DFT results

PdGe3P4 [I-42m, no. 121] / SevenNet-l3i5 (machine-learned potential) (remark: without LO-TO splitting) / highest zone-center phonon frequency 342 cm-1